First-principles data

Compound; Space group; Functional; Result
orthorhombic Mg2GeTe4; Pnma; r2SCAN+rVV10; "mean Bader basin volume (Mg) 6.8 Å³; mean Bader basin volume (Ge) 20.3 Å³; mean Bader basin volume (Te) 44.5 Å³"
Y2SnSe4; C2/m; r2SCAN+rVV10; "mean Bader basin volume (Y) 15.4 Å³; mean Bader basin volume (Sn) 24.1 Å³; mean Bader basin volume (Se) 37.2 Å³"
rhombohedral CaFe2Sb2(PO4)6; R-3; r2SCAN+U; "mean Bader basin volume (Ca) 13.0 Å³; mean Bader basin volume (Fe) 7.5 Å³; mean Bader basin volume (Sb) 8.5 Å³; mean Bader basin volume (P) 2.8 Å³; mean Bader basin volume (O) 15.4 Å³"
K2BaSbF; P4/mmm; r2SCAN+rVV10; "mean Bader basin volume (K) 21.0 Å³; mean Bader basin volume (Ba) 29.6 Å³; mean Bader basin volume (Sb) 62.0 Å³; mean Bader basin volume (F) 15.4 Å³"
rhombohedral CaMn4O8; R-3m; r2SCAN+U; "mean Bader basin volume (Ca) 13.3 Å³; mean Bader basin volume (Mn) 7.5 Å³; mean Bader basin volume (O) 14.6 Å³"
monoclinic Li3PaI7; Cm; r2SCAN+rVV10; "mean Bader basin volume (Li) 4.5 Å³; mean Bader basin volume (Pa) 22.5 Å³; mean Bader basin volume (I) 53.8 Å³"
orthorhombic Sr2Cu5Ge3; Ibam; r2SCAN; "mean Bader basin volume (Sr) 17.8 Å³; mean Bader basin volume (Cu) 16.3 Å³; mean Bader basin volume (Ge) 21.3 Å³"
Mg2TaPt3Sb3; Cc; r2SCAN; "mean Bader basin volume (Mg) 6.0 Å³; mean Bader basin volume (Ta) 15.3 Å³; mean Bader basin volume (Pt) 27.2 Å³; mean Bader basin volume (Sb) 25.8 Å³"